PET-OMat-S (machine-learned potential) run on AlAs2BiIn2 (Cm, No. 8) finished: bulk elastic modulus = 45 GPa
DFT (PBEsol) run on GaNiRuSi (Pmmm, No. 47) finished: bulk elastic modulus = 216 GPa
MACE-MPA-0 (machine-learned potential) run on AgCuIn4 (P4/mmm, No. 123) finished: bulk elastic modulus = 49 GPa
DFT (PBEsol) run on Mg3NSb (Pm-3m, No. 221) finished: bulk elastic modulus = 84 GPa
DFT (PBEsol) run on ordered CdS0.75Te0.25 (Pm, No. 6) finished: bulk elastic modulus = 54 GPa
PET-OMat-S (machine-learned potential) run on BGa3P3Sb (Amm2, No. 38) finished: bulk elastic modulus = 76 GPa
PET-OMat-S+D3(BJ) (machine-learned potential) run on KCaI2Br (Cmcm) finished: bulk elastic modulus = 19 GPa
DFT (PBEsol) run on RhTi2Zr (P4/mmm, No. 123) finished: bulk elastic modulus = 138 GPa